First-principles data

When a neutral vacancy on the sulfur sublattice (site 2 of 6) in S6 Se4 Sn3 Ti2 [P3m1] (simulation box of 45 atoms) is calculated with mBEEF (remark: doubtful: the moment doesn't fit the electron count, so bands are partly filled on this k-mesh), the total spin moment m<sub>s</sub> of the cell is 1.703 μ_B and the largest single-site spin moment (m<sub>max</sub>) is 0.629 μ_B.
When As substituting for O (5-fold site) in Cs3ReO4 [Imm2] (6.25% As) is calculated with GGA-PBEsol, the total spin moment m<sub>s</sub> of the cell is 1 μ_B.
We ran r2SCAN meta-GGA on a neutral vacancy on the yttrium sublattice (site 3 of 3) in ordered Y<sub>3</sub>Sc<sub>0.5</sub>Al<sub>0.5</sub>N<sub>4</sub> [R-3m] (simulation box of 48 atoms) (remark: doubtful: the moment doesn't fit the electron count, so bands are partly filled on this k-mesh) and found that its total spin moment m<sub>s</sub> of the cell is 2.622 μ_B and its largest single-site spin moment (m<sub>max</sub>) is 0.540 μ_B.
When Sn substituting for Te in MgTe [F-43m] (1 in 27) is calculated with optPBE-vdW, the total spin moment m<sub>s</sub> of the cell is 1.998 μ_B and the largest single-site spin moment (m<sub>max</sub>) is 0.556 μ_B.
We ran r2SCAN+D3(BJ)-ATM on a rhenium substitutional on magnesium in periclase (MgO) (on 1 of 27 sublattice sites) and found that its total spin moment m<sub>s</sub> of the cell is 1 μ_B and its largest single-site spin moment (m<sub>max</sub>) is 0.610 μ_B.
When a gallium substitutional on iron in Ba3 Fe1 O4 [R-3c] (on 1 of 4 sublattice sites) is calculated with r2SCAN meta-GGA (remark: doubtful), the total spin moment m<sub>s</sub> of the cell is 11 μ_B.
We ran r2SCAN meta-GGA on a palladium substitutional on bismuth (site 2 of 2) in Bi2 O4 Sr1 [C2/m] (12.5% Pd doping) and found that its total spin moment m<sub>s</sub> of the cell is 1 μ_B and its largest single-site spin moment (m<sub>max</sub>) is 0.397 μ_B.
When a neutral Ge vacancy in MgY2GeO6 [R-3] (40-atom cell) is calculated with r2SCAN+rVV10, the total spin moment m<sub>s</sub> of the cell is 4 μ_B and the largest single-site spin moment (m<sub>max</sub>) is 0.529 μ_B.
When a gold substitutional on zinc in ilmenite-type ZnSiO<sub>3</sub> [R-3] (on 1 of 8 sublattice sites) is calculated with mBEEF, the total spin moment m<sub>s</sub> of the cell is 1 μ_B and the largest single-site spin moment (m<sub>max</sub>) is 0.523 μ_B.
We ran N12-SX on C substituting for N in Li2UN2 [P-3m1] (1 in 18) and found that its total spin moment m<sub>s</sub> of the cell is 17 μ_B and its largest single-site spin moment (m<sub>max</sub>) is 1.801 μ_B.
We ran GGA-PBEsol on a nitrogen substitutional on oxygen (site 4 of 4) in ordered HfSn<sub>0.5</sub>Ge<sub>0.5</sub>O<sub>4</sub> [Cmm2] (on 1 of 32 sublattice sites) and found that its total spin moment m<sub>s</sub> of the cell is 1 μ_B and its largest single-site spin moment (m<sub>max</sub>) is 0.676 μ_B.
When P substituting for Cu in delafossite YCuO2 [R-3m] (1 in 13) is calculated with r2SCAN+rVV10, the total spin moment m<sub>s</sub> of the cell is 2 μ_B and the largest single-site spin moment (m<sub>max</sub>) is 0.478 μ_B.